Simulation summary

Within DFT-PBEsol, La$_4$CuGa (P4/mmm) is found to have a second-order elastic constant C$_{33}$ of 31.13 GPa, a second-order elastic constant C$_{44}$ of 21.43 GPa, a ν (Hill average) of 0.276, a polycrystalline longitudinal elastic wave velocity v$_l$ of 2.782 km s⁻¹, a polycrystalline shear wave velocity of 1.548 km s⁻¹ and a Debye temperature from elastic wave velocities of 171.2 K.
Within DFT-PBEsol, Sc$_2$AuGa$_3$ (P3m1) is found to have a second-order elastic constant C$_{33}$ of 135.3 GPa, a second-order elastic constant C$_{44}$ of 68.36 GPa, a direction-averaged Drude plasma frequency of 2.485 eV, a basal-plane Drude plasma energy ħω_p of 2.810 eV, a bare c-axis plasma frequency ω$_p$,c of 1.651 eV and an orientation-averaged ρλ product of 34.90 10⁻¹⁶ Ω m².
Within DFT-PBEsol, In$_2$B$_2$P$_3$As (P-4m2) is found to have a second-order elastic constant C$_{33}$ of 173.6 GPa, a second-order elastic constant C$_{44}$ of 20.87 GPa, a ν (Hill average) of 0.369, a Vickers hardness H$_V$ from an empirical formula of 4.155 GPa, a polycrystalline longitudinal elastic wave velocity v$_l$ of 5.243 km s⁻¹ and a polycrystalline shear wave velocity of 2.388 km s⁻¹.
LaPd2Al (P63/mmc) was studied in DFT-PBEsol, where its second-order elastic constant C$_{33}$ equals 116.1 GPa, its second-order elastic constant C$_{44}$ equals 30.10 GPa, its ν (Hill average) equals 0.333, its polycrystalline longitudinal elastic wave velocity v$_l$ equals 4.255 km s⁻¹, its polycrystalline shear wave velocity equals 2.129 km s⁻¹ and its Debye temperature from elastic wave velocities equals 261.4 K.
AgAlS2 (R-3m) was studied in DFT-PBEsol, where its second-order elastic constant C$_{33}$ equals 290.0 GPa, its second-order elastic constant C$_{44}$ equals 4.14 GPa and its ν (Hill average) equals 0.372.
Within DFT-PBEsol, In$_2$B$_4$As$_3$Sb$_3$ (P3m1) is found to have a second-order elastic constant C$_{33}$ of 196.1 GPa, a second-order elastic constant C$_{44}$ of 28.64 GPa, a ν (Hill average) of 0.280, a Vickers hardness H$_V$ from an empirical formula of 6.286 GPa, a polycrystalline longitudinal elastic wave velocity v$_l$ of 4.797 km s⁻¹ and a polycrystalline shear wave velocity of 2.650 km s⁻¹.
Within rev-vdW-DF2, Al$_3$N$_2$P (P3m1) is found to have a second-order elastic constant C$_{33}$ of 309.4 GPa, a second-order elastic constant C$_{44}$ of 58.55 GPa, a ν (Hill average) of 0.275, a Vickers hardness H$_V$ from an empirical formula of 9.919 GPa, a polycrystalline longitudinal elastic wave velocity v$_l$ of 8.582 km s⁻¹ and a polycrystalline shear wave velocity of 4.780 km s⁻¹.
Within DFT-PBEsol, Ni$_4$PtAl$_5$ (P4/mmm) is found to have a second-order elastic constant C$_{33}$ of 220.4 GPa, a second-order elastic constant C$_{44}$ of 116.4 GPa and a ν (Hill average) of 0.340.
Within BEEF-vdW, SiBiSe$_3$ (R-3) is found to have a second-order elastic constant C$_{33}$ of 14.51 GPa, a second-order elastic constant C$_{44}$ of 2.78 GPa and a ν (Hill average) of 0.293.
Within hybrid DFT (HSE06), LaHfAs (P4/nmm) is found to have a second-order elastic constant C$_{33}$ of 143.6 GPa, a second-order elastic constant C$_{44}$ of 36.07 GPa, a ν (Hill average) of 0.288, a polycrystalline longitudinal elastic wave velocity v$_l$ of 3.983 km s⁻¹, a polycrystalline shear wave velocity of 2.173 km s⁻¹ and a Debye temperature from elastic wave velocities of 248.7 K.
Within DFT-PBEsol, CaLa$_2$YRu (P4/mmm) is found to have a second-order elastic constant C$_{33}$ of 78.54 GPa, a second-order elastic constant C$_{44}$ of 16.83 GPa, a direction-averaged Drude plasma frequency of 3.281 eV, a basal-plane Drude plasma energy ħω_p of 3.299 eV, a bare c-axis plasma frequency ω$_p$,c of 3.244 eV and an orientation-averaged ρλ product of 17.77 10⁻¹⁶ Ω m².
Within DFT-PBEsol, WNi$_3$Ga$_2$ (P4/mmm) is found to have a second-order elastic constant C$_{33}$ of 227.3 GPa, a second-order elastic constant C$_{44}$ of 124.2 GPa, a direction-averaged Drude plasma frequency of 5.653 eV, a basal-plane Drude plasma energy ħω_p of 6.073 eV, a bare c-axis plasma frequency ω$_p$,c of 4.702 eV and an orientation-averaged ρλ product of 8.286 10⁻¹⁶ Ω m².